With rev-vdW-DF2, we obtain for SiH2Cl2 adsorbed on Mo(321) (remark: this method missed its lab check on binding energies; some starts fell apart, so it may be short-lived) a harmonic-oscillator adsorption free energy at 10 Pa, 200 °C of 0.36 eV, a harmonic-oscillator adsorption free energy at 10 Pa, 300 °C of 0.60 eV and a harmonic-oscillator adsorption free energy at 10 Pa, 400 °C of 0.84 eV.
With rev-vdW-DF2//r2SCAN+rVV10, we obtain for the reaction H(g) + CH3* → CH2* + H2(g) (abstraction by a radical) at a surface C atom on otherwise H-covered diamond(001)-2×1 (a neighbouring C bears H, 1.01 nm² cell) (remark: not checked against measurements) an E_ads of the unreacted molecule (negative = bound) of -0.11 eV, an energy of the separated products relative to the separated reactants of -0.36 eV, a reaction energy ΔE, separated reactants → adsorbed products (before desorption) of -0.41 eV and a desorption energy E_des (gaseous product) of 0.05 eV.
With ωB97X-D3(BJ), we obtain for gaseous LuO⁻ (singlet, anion of: lutetium monoxide) a r(Lu-O) of 1.827 Å.
Calculations on atomic Rh adsorbed on Rh(111) precovered with 9.9 AlCl per nm² (1.01 nm² cell) with r2SCAN+rVV10//rev-vdW-DF2 (remark: the same calculation in rev-vdW-DF2 missed its lab check on clean surfaces; the slab's lower magnetic state isn't used) yield a formation energy relative to Rh(s) of 0.41 eV and a change in adsorption energy relative to the clean surface (positive = weaker binding) of -1.21 eV.
With scalar-relativistic Hartree-Fock, we obtain for an isolated pair of neutral C and Ru atoms (lowest electronic state found, relative to the separate atoms) (remark: not checked against measurements) an interaction energy at a separation of 1 Å of 29.22 eV, an interaction energy at a separation of 1.1 Å of 14.85 eV, an interaction energy at a separation of 1.2 Å of 6.695 eV, an interaction energy at a separation of 1.3 Å of 2.248 eV and an interaction energy at a separation of 1.4 Å of 0.006 eV.
Calculations on a Si dangling bond (backed by three O) with added H near the interface of nitrided SiO2 on Si(110) (6.1 Å into the amorphous SiO2 from interface 1) with HSE06 (remark: one site in one model; shallow levels aren't counted; a lower structure may be missing) yield a Fermi-level-independent charge state within the band gap of Si of 0.00 e.
With transition-state theory on r2SCAN+rVV10, we obtain for a single Co adatom on Ru(0001) with a quarter monolayer of C (remark: not checked against measurements; the added element's arrangement is assumed) a single-path hopping rate in the most favourable direction at 25 °C of 120000 s⁻¹, a single-path hopping rate in the most favourable direction at 100 °C of 4e+06 s⁻¹, a single-path hopping rate in the most favourable direction at 250 °C of 2.1e+08 s⁻¹ and a single-path hopping rate in the most favourable direction at 400 °C of 1.9e+09 s⁻¹.
With HSE06, we obtain for substitutional nitrogen on the oxygen site adjacent to substitutional aluminum on the hafnium site (NO–AlHf) in m-HfO2 (charge -1, spin 1/2, on the O site with 3 Hf at a mean 2.08 Å, about C1 symmetry, nucleus: Hf with 6 O at 2.03 to 2.28 Å and 1 N at 2.17 Å, 2.17 Å from the atom with the most spin) (remark: this charge is never the stable one) a Voronoi spin population of the atom of 0.002 electrons, a s-orbital spin population in the atom's PAW sphere of -0.001 electrons and a d-orbital spin population in the atom's PAW sphere of -0.001 electrons.
With rev-vdW-DF2//r2SCAN+rVV10, we obtain for the reaction O-H* + Mo(PhEt)2 → O-Mo(PhEt)(PhEt·H)* (Mo(PhEt)2 = bis(ethylbenzene)molybdenum) at a full inhibitor layer of bis(dimethylamino)dimethylsilane (bound by SiMe2(NMe2)2 + H* → SiC4H12N* + C2H7N; 1.8 per nm²) on amorphous Al2O3 film surface with an areal OH density of 7.2/nm² (1.11 nm² cell) (remark: not checked against measurements; a spectator ligand has slipped on or left its metal; one patch of a glass that a learned potential made; the slab has a lower form) a reaction energy with the products still adsorbed, referenced to the separated reactants of 1.19 eV.
Calculations on CHC(ads) on θ-phase CuAl2(001), Al termination (1.46 nm² cell) with rev-vdW-DF2 (remark: not checked against measurements; the surface itself rearranges; lies above a mixture of thinner and denser layers in rev-vdW-DF2) yield a mean formation energy per adsorbate at 4.1 per nm², against CH4(g) and H2(g) of 3.35 eV.
With rev-vdW-DF2 with HSE06 band edges, we obtain for substitutional zirconium on the gallium site (ZrGa) in 3C-GaP (with the pure elements as reservoirs) (remark: not checked against measurements) a midgap formation energy of 0.85 eV and a most stable charge state with the Fermi level at midgap of 1 e.
With B2GP-PLYP-D3(BJ)//ωB97X-D3(BJ), we obtain for gaseous W(OH)2 (name: dihydroxotungsten) (remark: not checked against measurements) an anion vertical electron detachment energy (VEDE) of 1.29 eV.
Calculations on the reaction Si-O + H2O → Si-OH + H-O of one molecule with one Si-O bond in amorphous La2Si2O7 (at one 1.59 Å bond picked as typical, with the attacked Si bonded to 4 O, and the leaving O to 1 Si and 2 La at angles of 95° and 119° to the bond) with r2SCAN+rVV10 (remark: barely checked against measurements; a learned potential made the glass; other bonds change too; probably about 0.2 eV too low, to judge by coupled cluster on molecules; the search is unsure in glasses with a metal; the attacked bond doesn't fully break) yield an energy of the transition state with respect to the separated reactants (free molecule and glass) of 1.05 eV and a barrier height from the molecule's lowest-energy configuration adjacent to the bond of 0.93 eV.
With ωB97M-V//ωB97X-D3(BJ), we obtain for the gas-phase dissociation Ti(NEtMe)⁻ → Ti⁻ + NEtMe (remark: not checked against measurements) a D(0 K) of 3.36 eV.
With spin-polarized r2SCAN+rVV10 on geometries relaxed without spin, we obtain for a tetragonal KNbO3(001) thin film (space group P4mm) with palladium (001) top and bottom electrodes shorted together (17 cation planes thick, ending in NbO2, fcc Pd strained to fit the film, abrupt single-domain model) (remark: the same calculation in HSE06 missed its lab check; sensitive to the k-mesh; carriers spilled into the film in r2SCAN+rVV10, so barriers and fields reflect a pinned band edge, not the interface) a Φn (P pointing away from the interface) of -0.09 eV, an electron barrier height for polarization directed toward the interface of -0.42 eV, a p-type SBH (polarization away from the interface) of 2.07 eV and a p-type Schottky barrier with polarisation pointing towards the interface of 2.40 eV.
With r2SCAN+rVV10, we obtain for cation-anion co-doped m-Hf0.5Zr0.5O2 (P21/c), Al on 12.5% of cation sites, F on 6.25% of anion sites (stress-free, one quasi-random Hf14Zr14Al4O60F4 cell) a theoretical density of 7.456 g cm⁻³ and an ω_eff of the polar phonons of 345 cm⁻¹.
Calculations on the gas-phase reaction Ti(NMe2)3(OSiH3) → Ti(NMe2)3 + OSiH3 with a collision-limit estimate on r2SCAN-D4//PBE0-D3(BJ) (remark: not checked against measurements) yield an upper bound on log10(k∞/s⁻¹) at 200 °C of -38.7, an upper bound on log10(k∞/s⁻¹) at 300 °C of -28.6 and an upper bound on log10(k∞/s⁻¹) at 400 °C of -21.6.
With PBE0-D3(BJ), we obtain for gaseous Sn(GeH3)Cl3 a dipole moment of 4.04 D, a highest occupied molecular orbital (HOMO) energy of -8.60 eV, a calculated frontier orbital energy gap of 6.30 eV, a vibrational zero-point energy of 70.8 kJ mol⁻¹, a standard molar entropy S°_m(298 K) of 414 J/(mol K) and a strongest infrared absorption peak, harmonic wavenumber of 753 cm⁻¹.
Calculations on the aqueous cleavage of the Si-Si bond of Si(SiH3)F2-SiH3 (a cluster model of silicon) by HF (1 further explicit water, etchant at 1 mol/L, direct path with no adduct) with ωB97M-V/SMD//B3LYP-D4 (remark: this method missed its lab check) yield a Δ‡G at 25 °C (greatest increase from the reactants or any preceding local minimum) of 114.1 kJ mol⁻¹, a common logarithm of the transition-state theory (TST) rate per bond per second in 1 molar etchant at 25 °C of -7.2 and a per-bond log_10(k_TST/L mol⁻¹ s⁻¹) at 25 °C in the dilute limit of -7.2.
With r2SCAN+rVV10, we obtain for the reaction GeH4(g) → GeH3* + H* (dissociative adsorption) at neighbouring atoms of two dimers in one row (bare Si and bare Si) on clean Si(001)-(2×1) (2.36 nm² cell) (remark: not checked against measurements) an E_ads of the unreacted molecule (negative = bound) of -0.45 eV and a best-site reaction energy, separated reactants to product (best of the sites found) of -2.28 eV.
With r2SCAN, we obtain for Al substituting for Hf in a stack of amorphous HfO2 sandwiched between TiN(001) electrodes, with 5.2 nm⁻² of excess O (9.4 Å from the electrode's outer plane at interface 2, in the amorphous HfO2, at a site bonded to 7 O, 8.6×10¹³ per cm²) (remark: one site in one model; includes a wider rearrangement of the stack; not checked against measurements) an E_f at the electrode Fermi level, relative to fcc Al and hcp Hf of 2.85 eV.
With binary-encounter-Bethe (BEB) theory on Hartree-Fock orbitals with an ωB97M-V threshold, we obtain for gaseous WSCl2 (name: dichlorosulfidotungsten) (remark: not checked against measurements; Hartree-Fock's electronic state may differ from DFT's; a ground state's spin is unsure) a total electron-impact ionization cross section at 70 eV of 13.7 Å², a total electron-impact ionization cross section at 100 eV of 13.2 Å², a total electron-impact ionization cross section at 200 eV of 10.2 Å², a total electron-impact ionization cross section at 500 eV of 5.90 Å² and a total electron-impact ionization cross section at 1000 eV of 3.55 Å².
With LAK on r2SCAN geometries, we obtain for an O atom (bonded to 1 In and 3 Ga; to 1 In and 2 Ga without the defect; 2.83 Å from the defect) at interstitial H (charge -1; as a hydroxyl; nearest metals Ga at 2.5 Å, In at 2.7 Å, In at 2.9 Å, In at 2.9 Å and Zn at 3.0 Å) in a-InGaZnO4 (remark: such values missed their lab check; a learned potential made the glass; it may ionize in a larger cell; metals trap two of the electrons, and in HSE06 such forms are almost never as stable as charge +1; includes a lasting rearrangement of the glass) an oxygen-17 quadrupolar coupling C_Q of -2.90 MHz.
With r2SCAN+rVV10, we obtain for polar orthorhombic (Pca21) ZrO2 with Sm on 6.25% of the cation sites and compensating vacancies on 1.56% of the O sites (stress-free, one quasi-random Zr30Sm2O63 cell) an average effective coordination number of Sm of 6.5, an average first-shell bond length of Sm of 2.323 Å, an average effective coordination number of Zr of 6.6, an average first-shell bond length of Zr of 2.144 Å, an average effective coordination number of O of 3.4 and an average first-shell bond length of O of 2.149 Å.
With ωB97X-D3(BJ), we obtain for gaseous MoCl(NH2)⁻ (sextet, anion of: amidochloromolybdenum) (remark: a ground state's spin is unsure) a q_Hirshfeld(Mo) of -0.01 e, a q_Hirshfeld(Cl) of -0.55 e, a Hirshfeld charge on the NH2 ligand of -0.44 e, a Mo Hirshfeld spin population of 4.68, a Cl Hirshfeld spin population of 0.15 and a Hirshfeld spin population on the NH2 ligand of 0.17.
With HSE06, we obtain for substitutional V on the Se site in freestanding monolayer 2H-WSe2 (remark: a hybrid suits the metal reservoir poorly; not checked against measurements) a formation energy when neutral (from bcc V and solid Se) of 3.28 eV.
With ωB97M-V/C-PCM//B3LYP-D4, we obtain for the aqueous cleavage of the Si-N bond of SiCl(OH)2-NHSiH3 (a cluster model of nitride with leftover Cl) by H3PO4 (3 further explicit waters, etchant at 1 mol/L, associative path) (remark: this method missed its lab check; the change with temperature is unreliable; ωB97M-V's Si-N barriers are far below those from measured etch rates) a common logarithm of the transition-state theory (TST) rate per bond per second in 1 molar etchant at 80 °C of 5.9 and a common logarithm of the transition-state theory (TST) rate per bond per second in 1 molar etchant at 160 °C of 5.1.
Calculations on dissociative ionization of gaseous AsF by electron impact to give As + F⁺ + 2 e⁻ with B2GP-PLYP-D3(BJ)//ωB97X-D3(BJ) (remark: not checked against measurements) yield a thermochemical reaction threshold ΔE(0 K) of 21.54 eV.
With r2SCAN+rVV10, we obtain for tetragonal P42/nmc ZrO2 with Sc and Ta substituting 3.12% and 3.12% of the cations, respectively (stress-free, one quasi-random Zr30ScTaO64 cell) an average effective coordination number of Sc of 6.5, an average first-shell bond length of Sc of 2.169 Å, an average effective coordination number of Zr of 6.7, an average first-shell bond length of Zr of 2.154 Å, an average effective coordination number of Ta of 4.6 and an average first-shell bond length of Ta of 1.949 Å.
With RPBE on rescaled r2SCAN geometries, we obtain for a freestanding 1.77-nm-thick (001)-oriented thin film of tetragonal NbAs (space group #109) (12 atomic layers, unlike faces with the top one Nb-terminated, with 8.3 N atoms/nm² adsorbed in an ordered layer on the top face) (remark: not checked against measurements) an adsorption energy per N atom relative to ½ N2 (negative = bound, no ZPE) of -0.43 eV.
With HSE06//r2SCAN+rVV10, we obtain for hydroxylated monoclinic ZrO2(-111) with a bridging OH coverage of 4.5 per nm², in which 3.0 OH per nm² have been replaced by Cl (1.33 nm² cell) a vacuum level shift relative to the unmodified surface, referenced to the electrostatic potential deep in the slab of 1.08 eV.
Calculations on a-In-Zn-O (In:Zn = 2:1) containing an H_i defect (168-atom sample no. 4) with r2SCAN (remark: a learned potential made the glass; not checked against measurements) yield an average energy across every O site relative to the most stable form found, +1 charge state of 0.98 eV and a std. dev. of E over all O sites, charge state +1 of 0.42 eV.